{"formula": "Ba2Fe3HP6O22", "sg": "P-1", "xc": "r2SCAN+U", "bulk modulus K [GPa]": 76}
{"formula": "Ta4Nb2Mo", "sg": "P-1", "xc": "r2SCAN", "density of states at the Fermi level [per eV per atom]": 1.09}
{"formula": "rhombohedral Ni14Zr2Si3", "sg": "#166", "xc": "r2SCAN", "average QTAIM atomic volume of Zr [Å3]": 13.3, "average QTAIM atomic volume of Ni [Å3]": 11.7, "average QTAIM atomic volume of Si [Å3]": 10.5}
{"formula": "trigonal Cr2AgRb3O8", "sg": "#164", "xc": "r2SCAN", "nearest-neighbour bond length d(Cr–O) [Å]": 1.62, "nearest-neighbour bond length d(Ag–O) [Å]": 2.43, "nearest-neighbour bond length d(Rb–O) [Å]": 2.78}
{"formula": "orthorhombic TaK3Se2S2", "sg": "#42", "xc": "r2SCAN+rVV10", "hole effective mass along [010] [m_0]": 0.84, "c-axis hole mass mh,c [m_0]": 1.3, "hole effective mass along the a axis [m_0]": 2.8}
{"formula": "monocelsian (barium aluminosilicate)", "xc": "r2SCAN", "barium 5p occupation number per atom": 5.9, "occupied Ba 5p band center relative to the valence band maximum [eV]": -10.17, "aluminum 3p occupation number per atom": 0.7, "occupied Al 3p band center relative to the valence band maximum [eV]": -3.32, "silicon 3p occupation number per atom": 0.9, "occupied Si 3p band center relative to the valence band maximum [eV]": -3.77}
{"formula": "Tl2HgPtBr6", "sg": "Fm-3m", "xc": "r2SCAN+rVV10", "calculated bandgap [eV]": 0.00}
{"formula": "monoclinic PS", "sg": "#14", "xc": "r2SCAN+rVV10", "single-crystal elastic constant C46 [GPa]": -0.6}
{"formula": "monoclinic AuBiCaSe3", "sg": "#11", "xc": "r2SCAN+rVV10", "heat of formation [eV atom⁻¹]": -0.88}
{"formula": "tetragonal Cu2GdTlF8", "sg": "#97", "xc": "r2SCAN shifted to the HSE06 gap", "long-wavelength limit of the optical refractive index n∞": 1.62, "high-frequency relative permittivity": 2.64, "refractive index n (λ = 589 nm)": 1.64, "long-wavelength birefringence": 0.017, "589 nm birefringence": 0.020, "Abbe number": 42}
{"formula": "hexagonal ErHSe", "sg": "#187", "xc": "r2SCAN", "nearest-neighbour bond length d(Er–H) [Å]": 2.18, "nearest-neighbour bond length d(Er–Se) [Å]": 2.92}
{"formula": "hexagonal NiScLaP2", "sg": "#186", "xc": "r2SCAN", "nearest-neighbour bond length d(Ni–P) [Å]": 2.38, "nearest-neighbour bond length d(Sc–Ni) [Å]": 2.63, "nearest-neighbour bond length d(La–P) [Å]": 2.99}